DFT results

Calculations on an O atom (bonded to 2 In and 1 Ga; to 3 In and 1 Ga without the defect; 2.71 Å from the defect) at an O vacancy holding one H (charge +1; as H on metal; the missing O was bonded to 2 In and 1 Ga; nearest metals In at 1.9 Å, Ga at 2.0 Å, In at 2.5 Å, In at 3.4 Å and In at 3.4 Å) in amorphous oxide of In and Ga in the atomic ratio 2:1 with DFT (r2SCAN) (remark: not checked against measurements; a learned potential made the glass; without the cell's charged background, about 0.2 eV higher per unit of positive charge; with the core hole its sign may differ) yield an initial-state oxygen 1s core-electron binding energy minus its mean value in the film without defects of -0.27 eV and an initial-state contribution to the O 1s binding energy shift, referenced to the same atom with no defect present of 0.48 eV.